- Mn2BiSb (P-6m2): r²SCAN magnetic moment 1.92 μB/atom
- ScHfI6 (R3): r²SCAN+rVV10 (remark: the magnetic order is undecided) magnetic moment 0.12 μB/atom
- MgAuIn (P-62m): r²SCAN magnetic moment 0.00 μB/atom
- Zr2CTe2 (P-3m1): r²SCAN+rVV10 magnetic moment 0.00 μB/atom
- zavaritskite (bismuthyl fluoride) (P4/nmm): r²SCAN+D4 magnetic moment 0.00 μB/atom
- Ni2TaTe2 (C2/m): r²SCAN+rVV10 magnetic moment 0.00 μB/atom
- Y3Ge2S3 (I4/mmm): r²SCAN+rVV10 magnetic moment 0.00 μB/atom
- MoZnAl2 (I4/mmm): r²SCAN magnetic moment 0.00 μB/atom
- CaCuZnSi2 (I-4m2): r²SCAN+rVV10 magnetic moment 0.00 μB/atom
- PtAlGe (F-43m): GGA-PBEsol magnetic moment 0.00 μB/atom
- pyrite-type copper ditelluride: r²SCAN magnetic moment 0.00 μB/atom
- Rb2Li2ZrTe4 (Ibam): r²SCAN magnetic moment 0.00 μB/atom
- CsIO2 (Amm2): r²SCAN+rVV10 magnetic moment 0.00 μB/atom
- Pd2PtH2 (C222_1): GGA-PBEsol magnetic moment 0.00 μB/atom
- ScMoGaC (P6_3mc): r²SCAN (remark: the magnetic order is undecided) magnetic moment 0.03 μB/atom
- Tb2TcAl (Fm-3m): r²SCAN+rVV10 (remark: 4f moments left out) magnetic moment 0.00 μB/atom